First-principles data

PET-OMat-S (machine-learned potential) run on LaNi2B2C (I4/mmm) finished: cell volume per atom = 11.7 Å³/atom
CHGNet 0.3.0 (machine-learned potential) run on Cs4Ge3S3 (Fmm2), at 1 GPa finished: cell volume per atom = 33.7 Å³/atom
PBEsol run on GeSi5N8 (F-43m) finished: unit-cell parameter a = 7.821 Å, volumetric mass density = 4.513 g/cm³, average nearest-neighbour interatomic distance = 1.835 Å
PBE run on In4NPAs2 (Pm), +1.2% uniaxial strain along [010] finished: cell volume per atom = 25.0 Å³/atom
r2SCAN+D3(BJ) run on AuO2F6 (P-1), -2% uniaxial strain along [100] finished: longest Au–neighbour distance in the first coordination sphere = 1.921 Å, strain averaged over the two transverse directions = 0.633 %
PBE0@PBE run on wurtzite zinc oxide, -2% uniaxial strain along [0001] finished: calculated E_g^dir = 3.218 eV; vs observed: unstrained ZnO (P63mc): band gap 3.35 eV (300 K)
PBE run on InGaS2 (P4/mmm) finished: cell volume per atom = 20.9 Å³/atom
r2SCAN run on Fe2CoNi (R3m) (remark: doubtful: it includes the strain energy of another functional's geometry) finished: formation energy per atom = 0.03 eV/atom
optB88-vdW run on CoNiSi4 (R-3m), +1.5% uniaxial strain along [11-20], other dimensions held finished: electronic DOS g(E_F) = 0.213 states/eV per atom
optB88-vdW run on In4AlAs5 (I-4m2) finished: cell volume per atom = 28.2 Å³/atom
PET-OMAD-S (machine-learned potential) run on LiRhAl2 (Fm-3m) finished: bulk modulus = 116 GPa
PBEsol run on GaAlP2 (R3m), +2.4% biaxial strain in the (0001) plane finished: cell volume per atom = 21.0 Å³/atom
PBE run on VAg3 (Pm-3m), +1% uniaxial strain along [111] finished: cell volume per atom = 17.7 Å³/atom
PBE run on SnGeSi2O8 (Pmmm), +2.4% uniaxial strain along [010], other dimensions held finished: calculated E_g^dir = 2.157 eV
GFN1-xTB (tight binding) run on Sn3Si (P3m1), -0.75% uniaxial strain along [0001] finished: strain energy E_s = 0.405 meV/atom, σ (uniaxial, tension positive) = -0.514 GPa
r2SCAN+D3(BJ) run on TiSSe (P63mc), on the lattice of SnSSe finished: average nearest-neighbour interatomic distance = 2.527 Å, mean Ti-site bond distance (CN = 6) = 2.553 Å